DFT results

| compound | system | theory | remark | ⁶⁷Zn quadrupole coupling constant (C_Q) [MHz] | asymmetry parameter η of the electric field gradient tensor |
|---|---|---|---|---|---|
| amorphous InGaZnO4 | Zn atom (neighbours O at 1.89, 1.94, 1.95 and 1.99 Å; nearest metal Zn at 2.90 Å; 2.52 Å from the defect) at interstitial H (charge +1; as a hydroxyl; nearest metals In at 2.4 Å, Zn at 2.5 Å, Zn at 2.6 Å, In at 2.6 Å and Ga at 2.7 Å) | r2SCAN | such values missed their lab check; a learned potential made the glass; the sign means little, as η is near 1 | -16.9 | 0.91 |